Calculated properties

Calculations on the reaction SiCl4 → SiCl3* + Cl* (opening one of the surface's Si-Ge bonds) on Cl-covered Si<sub>0.5</sub>Ge<sub>0.5</sub>(100)-(2×1) in which both atoms of every dimer carry one Cl each (simulation cell cross-section 1.22 nm²) with r²SCAN+rVV10 (remark: one random arrangement of the alloy) yield a Si–Ge separation at the saddle point for the bond that forms of 2.94 angstrom, a Cl–Si separation at the saddle point for the bond that forms of 2.42 angstrom, a d<sub>TS</sub>(Si–Cl) of the bond cleaved in the reaction of 2.19 angstrom, a d<sub>TS</sub>(Ge–Si) of the bond cleaved in the reaction of 3.59 angstrom, a lower bound on the imaginary frequency of the transition state of 112 cm-1 and a zero-point vibrational energy (ZPVE) correction to the transition-state energy vs separated reactants of -0.01 eV.
Calculations on the reaction Si3H8 → SiH(SiH3)2* + H* on clean Ge(100)-p(2×2) with buckled dimers (simulation cell cross-section 1.28 nm²) with r²SCAN+rVV10 yield a Si–Ge separation at the saddle point for the bond that forms of 2.79 angstrom, a H–Ge separation at the saddle point for the bond that forms of 1.70 angstrom, a d<sub>TS</sub>(Si–H) of the bond cleaved in the reaction of 1.73 angstrom, a lower bound on the imaginary frequency of the transition state of 157 cm-1 and a zero-point vibrational energy (ZPVE) correction to the transition-state energy vs separated reactants of -0.05 eV.